Hf2Ge (I4/mcm) was studied in optB88-vdW, where its heat of formation equals -0.64 eV atom⁻¹. Within rSCAN, LaPdSb (F-43m) is found to have a heat of formation of -1.24 eV atom⁻¹. Within AM05, La2AgCu (Amm2) (remark: doubtful: it includes the strain energy of another functional's geometry) is found to have a heat of formation of -0.10 eV atom⁻¹. ordered InTe0.25Se0.25S0.5 (R3m) was studied in PET-MAD-S 1.6+D3(BJ) (machine-learned potential), where its heat of formation equals -0.63 eV atom⁻¹. CdGdPtGe2 (I-4m2) was studied in PBEsol, where its heat of formation equals -0.61 eV atom⁻¹. CaGeIn4Se8 (R3m) was studied in AM05 (remark: doubtful: it includes the strain energy of another functional's geometry), where its heat of formation equals -0.60 eV atom⁻¹. C5Ge4Si3 (P3m1) was studied in r2SCAN, where its heat of formation equals 0.63 eV atom⁻¹. Within HSE06, HgSn4SeTe4 (I4mm) is found to have a heat of formation of -0.24 eV atom⁻¹. AlB2N2P (I-4m2) was studied in PET-OMAD-S (machine-learned potential), where its heat of formation equals -0.67 eV atom⁻¹. La2OTe2 (Ibam) was studied in r2SCAN, where its heat of formation equals -2.55 eV atom⁻¹. Within LDA, TaCoCuAl (F-43m) is found to have a heat of formation of -0.34 eV atom⁻¹. Within PET-OMAD-S (machine-learned potential), HfPtPd2 (P4/mmm) is found to have a heat of formation of -0.98 eV atom⁻¹. Within r2SCAN, In2SiO (R-3m) is found to have a heat of formation of -0.39 eV atom⁻¹. Within SCAN, Na4AgI5 (Immm) (remark: doubtful: it includes the strain energy of another functional's geometry) is found to have a heat of formation of -1.33 eV atom⁻¹. Within rMS-RPBEl, Sr2PdPtO6 (P312) is found to have a heat of formation of -1.42 eV atom⁻¹. Within LDA, HfGaAl2 (P4/mmm) is found to have a heat of formation of -0.41 eV atom⁻¹.